Task: estimate the ωB97M(2)//PBE0-D3(BJ) result for the gas-phase reaction [MnI2]2 → 2 MnI2 (remark: not checked against measurements; a ground state's spin is unsure).
Answer: enthalpy change of dissociation at 298 K 147.8 kJ mol⁻¹

Task: estimate the r²SCAN-D4//PBE0-D3(BJ) result for the gas-phase reaction [B(NEt2)3]2 → 2 B(NEt2)3 (remark: not checked against measurements; the dimer is a loose pair).
Answer: enthalpy change of dissociation at 298 K 26.9 kJ mol⁻¹

Task: estimate the CCSD(T)//PBE0-D3(BJ) result for the gas-phase reaction [InCl2(NEtMe)]2 → 2 InCl2(NEtMe) (remark: not checked against measurements).
Answer: enthalpy change of dissociation at 298 K 260.0 kJ mol⁻¹